## α-cristobalite SiO2(101) with 4.9 single silanols per nm², O atom (in Cl3H2HfO3Si; bonded to Si and Hf) of the adsorbed product of the step Hf-O-H* + SiCl4 → Hf-O-SiCl3* + HCl (earlier: HfCl4 binds at O-H and loses Cl as HCl, then H2O replaces the grafted group's Cl with OH, releasing HCl (three times)), coverage 0.61 per nm²
r²SCAN on r²SCAN+rVV10 geometries results
remark: the product may have lower forms
Bader atomic charge q(O) in the electronic ground state: -1.45 e
Bader charge of O with the core hole (hole charge included): -0.83 e
ΔN$_{Bader}$ of the adsorbate (core-hole state minus ground state, overestimates charge transfer): 0.14

## bare monoclinic HfO2(-111), surface O atom (bonded to 3 Hf, and to Mo of the adsorbate; 0.6 Å below the adsorbate-free surface's top heavy atom) beside the adsorbed product of the step MoF6 → MoF5* + F*, coverage 0.76 per nm²
r²SCAN on r²SCAN+rVV10 geometries results
remark: the product may have lower forms
Bader atomic charge q(O) in the electronic ground state: -1.28 e
Bader charge of O with the core hole (hole charge included): -0.81 e

## rutile titanium dioxide, $\mathrm{V_{Ti}}$–$\mathrm{H_{i}}$ center, charge -3, atom: O with 1 H at 0.98 Å and 2 Ti at 1.97 to 2.01 Å, 1.0 Å from the defect
DFT-r2SCAN results
ground-state q$_{Bader}$(O): -1.27 e
Bader charge difference Δq of O (defective minus pristine crystal): -0.10 e

## β-gallium oxide (space group C2/m, no. 12), point defect $\mathrm{Al_{Ga}}$, q = 0, 6-fold coordinated Ga site, host Ga–O bond lengths 1.94–2.07 Å
DFT-r2SCAN results
net atomic charge from Bader analysis for one O atom 3.5 Å from the center of the defect: -1.30 e

## rutile tin dioxide (space group P4$_{2}$/mnm, no. 136), point defect $\mathrm{As_{Sn}}$, charge +1, atom: O with 1 As at 1.88 Å and 2 Sn at 2.13 to 2.15 Å, 1.9 Å from the defect
DFT-r2SCAN results
ground-state q$_{Bader}$(O): -1.22 e
Bader charge difference Δq of O (defective minus pristine crystal): 0.07 e

## alpha-alumina (space group R-3c, no. 167), point defect $\mathrm{Hg_{Al}}$, charge -1, atom: O with 3 Al at 1.80 to 1.91 Å, 1 Hg at 2.08 Å and 1 O at 2.32 Å, 2.1 Å from the defect
DFT-r2SCAN results
ground-state q$_{Bader}$(O): -1.51 e
Bader charge difference Δq of O (defective minus pristine crystal): 0.16 e

## bare Ru(0001), O atom (bonded to H and C) of intact adsorbed HCOOH, coverage 0.99 per nm²
r²SCAN on r²SCAN+rVV10 geometries results
remark: at best metastable, as a reacted form is lower
Bader atomic charge q(O) in the electronic ground state: -1.21 e
Bader charge of O with the core hole (hole charge included): -0.79 e
ΔN$_{Bader}$ of the adsorbate (core-hole state minus ground state, overestimates charge transfer): 0.69

## a-HfO$_{2}$/a-SiO$_{2}$ between TiN(001) electrodes with 1.7 extra O atoms per nm², O atom (bonded to 2 Hf at 2.03 to 2.13 Å and 1 Ti at 2.08 Å; 2.8 Å from the defect's centre; 2.1 Å into the amorphous HfO2 from the electrode's outer plane) at an O vacancy (2.1 Å into the amorphous HfO2 from the electrode's outer plane) in a stack
DFT-r2SCAN results
remark: one small model of the interface; includes a wider rearrangement of the stack; atoms move off their sites
net atomic charge of O from Bader analysis of the ground state: -1.33 e
increase in electron population on the core-hole atom from states within about 1 eV of the Fermi energy: -0.01

## amorphous InGaZnO4 with 6.9 OH per nm², O atom (in H3OSi; bonded to H and Si; accepting an H bond from O, donating an H bond to O) of the adsorbed product of the step O-SiH3* + H2O → O-SiH2(OH)* + H2 (earlier: SiH3(NiPr2) binds at O-H and loses NiPr2 as HNiPr2), coverage 0.86 per nm²
r²SCAN on r²SCAN+rVV10 geometries results
remark: one small patch, and a learned potential made the glass; the surface is metastable, as it has a lower form; the product may have lower forms
Bader atomic charge q(O) in the electronic ground state: -1.51 e
Bader charge of O with the core hole (hole charge included): -0.86 e
ΔN$_{Bader}$ of the adsorbate (core-hole state minus ground state, overestimates charge transfer): 0.19

## single O atom inserted into amorphous Ta$_{75}$Si$_{25}$, in one cell, at the highest saddle of the easiest endless path, with nearby atoms Ta 2.02, Ta 2.10, Ta 2.19, Ta 2.57 Å away
DFT-r2SCAN results
remark: a learned potential made the glass
partial charge on oxygen from Bader analysis: -1.29 e
est. partial vol. of O: 6.6 Å³
largest shift in a host atom's position (one silicon atom): 0.42 Å

## monoclinic zirconia (space group P2$_{1}$/c, no. 14), point defect $\mathrm{N_{i}}$, charge state +3
DFT-r2SCAN results
net atomic charge from Bader analysis for one O atom 2.9 Å from the center of the defect: -1.35 e
Zr Bader charge averaged over 2 atoms located 3.0 Å from the center of the defect: 2.64 e
O Bader charge averaged over 2 atoms located 3.1 Å from the center of the defect: -1.33 e
net atomic charge from Bader analysis for one O atom 3.2 Å from the center of the defect: -1.35 e
net atomic charge from Bader analysis for one Zr atom 3.3 Å from the center of the defect: 2.66 e
net atomic charge from Bader analysis for one O atom 3.3 Å from the center of the defect: -1.35 e

## alpha-quartz germanium dioxide (space group P3$_{1}$21, no. 152), $\mathrm{V_{O}}$–$\mathrm{H_{i}}$ center, charge state +1
DFT-r2SCAN results
remark: the vacancy's electrons may be shared out unevenly
net atomic charge from Bader analysis for one O atom 1.4 Å from the center of the defect: -1.29 e
net atomic charge from Bader analysis for one Ge atom 1.5 Å from the center of the defect: 1.79 e
net atomic charge from Bader analysis for one Ge atom 2.2 Å from the center of the defect: 1.99 e
net atomic charge from Bader analysis for one O atom 2.4 Å from the center of the defect: -1.28 e
net atomic charge from Bader analysis for one O atom 2.7 Å from the center of the defect: -1.26 e
O Bader charge averaged over 2 atoms located 2.8 Å from the center of the defect: -1.25 e

## sinoite (disilicon dinitride oxide), point defect $\mathrm{N_{O}}$, charge -1, atom: O with 2 Si at 1.63 Å, 3.4 Å from the defect
DFT-r2SCAN results
ground-state q$_{Bader}$(O): -1.64 e
Bader charge difference Δq of O (defective minus pristine crystal): 0.00 e

## tetragonal hafnium silicate (HfSiO$_{4}$) (space group I4$_{1}$/amd, no. 141), point defect $\mathrm{V_{Si}}$, charge state -4
DFT-r2SCAN results
net atomic charge from Bader analysis for one O atom 4.3 Å from the center of the defect: -1.49 e

## monoclinic ordered Hf$_{0.5}$Zr$_{0.5}$O$_{2}$ (space group Pc, no. 7), $\mathrm{N_{O}}$–$\mathrm{V_{O}}$ center, orthorhombic (polar), alternately stacked (001) planes of Hf and Zr, defect charge +3, first site: O–Hf 2.04–2.14 Å (×2) and O–Zr 2.17 Å (×1), second site: O–Zr 2.03–2.16 Å (×2) and O–Hf 2.13 Å (×1)
DFT-r2SCAN results
net atomic charge from Bader analysis for one O atom 4.1 Å from the center of the defect: -1.33 e
net atomic charge from Bader analysis for one O atom 4.2 Å from the center of the defect: -1.32 e
net atomic charge from Bader analysis for one O atom 4.3 Å from the center of the defect: -1.32 e
net atomic charge from Bader analysis for one O atom 5.8 Å from the center of the defect: -1.31 e

## bixbyite In2O3 (space group Ia-3), W on In's site next to interstitial O, charge +3, on the In site with 6 O at 2.13 to 2.23 Å
DFT-r2SCAN results
net atomic charge from Bader analysis for one O atom 4.0 Å from the center of the defect: -1.28 e

## cubic magnesium oxide (MgO) (space group Fm-3m, no. 225), point defect $\mathrm{Ge_{Mg}}$, charge +2, atom: O with 1 Ge at 1.94 Å and 5 Mg at 2.14 to 2.33 Å, 1.9 Å from the defect
DFT-r2SCAN results
ground-state q$_{Bader}$(O): -1.55 e
Bader charge difference Δq of O (defective minus pristine crystal): 0.12 e